* Nb₂W₃ [Fmmm], under biaxial strain of +3% in the (001) plane, other dimensions fixed: DFT-PBEsol mean density of states in a window of roughly ±0.2 eV centred on E_F 0.566 states/eV per atom, strain energy 48.26 meV/atom, mean in-plane stress (negative in compression) 15.20 GPa
* PtNi₃Si₄ [Pm], under +1.12% shear between [100] and [010]: rVV10 mean density of states in a window of roughly ±0.2 eV centred on E_F 0.325 states/eV per atom, strain energy 0.495 meV/atom, shear stress component 1.067 GPa
* PtCoO₂ delafossite: SCAN (remark: doubtful) mean density of states in a window of roughly ±0.2 eV centred on E_F 0.135 states/eV per atom
* Pt₃NiAl₄ [R3], biaxial ε_∥ = +1.2%, (0001) plane: DFT-PBEsol (remark: doubtful) mean density of states in a window of roughly ±0.2 eV centred on E_F 0.197 states/eV per atom
* dimolybdenum nitride [I4₁/amd], biaxial ε_∥ = +3%, (001) plane: DFT-PBEsol mean density of states in a window of roughly ±0.2 eV centred on E_F 0.658 states/eV per atom, strain energy 31.33 meV/atom, mean in-plane stress (negative in compression) 14.04 GPa
* Fe₆GaSn [P6̄m2], ferromagnetically ordered: DFT-PBE mean density of states in a window of roughly ±0.2 eV centred on E_F 0.531 states/eV per atom, electron spin polarization in an energy window around E_F -23.84 %, largest atomic spin magnetic moment 2.168 μB
* AuCuIn [P3m1]: RPBE mean density of states in a window of roughly ±0.2 eV centred on E_F 0.331 states/eV per atom, avg. Fermi velocity v_F 9.719 10⁵ m/s
* Hf2TiN2O [I4/mmm]: vdW-DF2 mean density of states in a window of roughly ±0.2 eV centred on E_F 0.485 states/eV per atom